First-principles data

Ta<sub>2</sub>TiC<sub>2</sub> [Immm], lattice fixed to that of HfTa<sub>2</sub>C<sub>2</sub> by HSEsol (remark: without LO-TO splitting) -> highest Γ-point phonon frequency 655 cm⁻¹